formula & case & functional & remark & result \\
\hline
isolated GaN(10-10) slab of 6 cation planes built from the P6_3mc wurtzite phase & 2x1 cell, bare film, Sc-doped at 1 Ga sites, cell area 33 Å², dopants in the central layers & r2SCAN+rVV10 & not checked against measurements & mean change on doping in the bond vectors of cation layer 1 (counted from the surface, mean of both faces) 0.01 Å; mean change on doping in the bond vectors of cation layer 2 (counted from the surface, mean of both faces) 0.03 Å; mean change on doping in the bond vectors of cation layer 3 (counted from the surface, mean of both faces) 0.05 Å \\
m-Hf0.5Zr0.5O2 (-111) slab in vacuum (P21/c, 6 cation layers) & Hf and Zr in alternate planes, bare, doped with 1 Ce for Hf per 44 Å² cell, dopants in the second cation layer & r2SCAN+rVV10 & not checked against measurements & mean change on doping in the bond vectors of cation layer 1 (counted from the face near the dopants) 0.05 Å; mean change on doping in the bond vectors of cation layer 2 (counted from the face near the dopants) 0.11 Å; mean change on doping in the bond vectors of cation layer 3 (counted from the face near the dopants) 0.03 Å; mean change on doping in the bond vectors of cation layer 4 (counted from the face near the dopants) 0.01 Å; mean change on doping in the bond vectors of cation layer 5 (counted from the face near the dopants) 0.00 Å; mean change on doping in the bond vectors of cation layer 6 (counted from the face near the dopants) 0.00 Å \\
vacuum-separated ZrO2 (101) slab containing 6 cation planes and constructed from the tetragonal structure (space group P42/nmc) & a × b × c = 3.6 × 3.6 × 5.2 Å for indexing, unterminated, 1 Ge_Zr in a 45 Å² surface cell, dopants in the central cation layers & r2SCAN+rVV10 & not checked against measurements & mean change on doping in the bond vectors of cation layer 1 (counted from the surface, mean of both faces) 0.11 Å; mean change on doping in the bond vectors of cation layer 2 (counted from the surface, mean of both faces) 0.14 Å; mean change on doping in the bond vectors of cation layer 3 (counted from the surface, mean of both faces) 0.21 Å \\
a free-standing (10-10) film of 6 cation layers cut from wurtzite (P63mc) ZnO & 2×1 cell, bare, doped with 1 Ga for Zn and 1 N for O per 34 Å² cell, dopants in the second cation layer & r2SCAN+rVV10 & not checked against measurements & mean change on doping in the bond vectors of cation layer 1 (counted from the face near the dopants) 0.05 Å; mean change on doping in the bond vectors of cation layer 2 (counted from the face near the dopants) 0.08 Å; mean change on doping in the bond vectors of cation layer 3 (counted from the face near the dopants) 0.04 Å; mean change on doping in the bond vectors of cation layer 4 (counted from the face near the dopants) 0.01 Å; mean change on doping in the bond vectors of cation layer 5 (counted from the face near the dopants) 0.01 Å; mean change on doping in the bond vectors of cation layer 6 (counted from the face near the dopants) 0.00 Å \\
unsupported 6-cation-layer (001) slab cleaved from ferroelectric o-HfO2 (Pca21) & polar along c, 1×2 in-plane supercell, 2 ion pairs adsorbed (OH⁻ on the positive side, H⁺ on the negative side), 2 substitutional indium on hafnium sites and 1 oxygen vacancy per 52 Å² supercell, dopants in the cation plane nearest the negative polar surface & r2SCAN+rVV10 & not checked against measurements & mean change on doping in the bond vectors of cation layer 1 (counted from the polarization's positive face) 0.01 Å; mean change on doping in the bond vectors of cation layer 2 (counted from the polarization's positive face) 0.01 Å; mean change on doping in the bond vectors of cation layer 3 (counted from the polarization's positive face) 0.02 Å; mean change on doping in the bond vectors of cation layer 4 (counted from the polarization's positive face) 0.06 Å; mean change on doping in the bond vectors of cation layer 5 (counted from the polarization's positive face) 0.23 Å; mean change on doping in the bond vectors of cation layer 6 (counted from the polarization's positive face) 0.74 Å \\
vacuum-separated ZrO2 (101) slab containing 6 cation planes and constructed from the tetragonal structure (space group P42/nmc) & a × b × c = 3.6 × 3.6 × 5.2 Å for indexing, unterminated, 1 Ce_Zr in a 45 Å² surface cell, dopants in the central cation layers & r2SCAN+rVV10 & not checked against measurements & mean change on doping in the bond vectors of cation layer 1 (counted from the surface, mean of both faces) 0.06 Å; mean change on doping in the bond vectors of cation layer 2 (counted from the surface, mean of both faces) 0.06 Å; mean change on doping in the bond vectors of cation layer 3 (counted from the surface, mean of both faces) 0.08 Å \\
vacuum-separated ZrO2 (101) slab containing 6 cation planes and constructed from the tetragonal structure (space group P42/nmc) & indexed using lattice constants 3.6 × 3.6 × 5.2 Å, uncoated, 1 V_O and 1 Zr-site Ca per lateral cell of 45 Å², dopants confined to the outermost cation plane & r2SCAN+rVV10 & not checked against measurements & mean change on doping in the bond vectors of cation layer 1 (counted from the face near the dopants) 0.48 Å; mean change on doping in the bond vectors of cation layer 2 (counted from the face near the dopants) 0.23 Å; mean change on doping in the bond vectors of cation layer 3 (counted from the face near the dopants) 0.06 Å; mean change on doping in the bond vectors of cation layer 4 (counted from the face near the dopants) 0.01 Å; mean change on doping in the bond vectors of cation layer 5 (counted from the face near the dopants) 0.02 Å; mean change on doping in the bond vectors of cation layer 6 (counted from the face near the dopants) 0.05 Å \\